First-principles data

crystal, symmetry, system, theory, "mean CLTE, 300 K to 800 K (MD, universal potential) [ppm/°C]", max-to-min spread Δα of the unit-cell axial expansivities between 300 and 800 K in MD simulations using a universal potential [ppm/°C]
Cd2Au4Ba, No. 139, temperature: 800, PET-MAD, 27.0, 15.8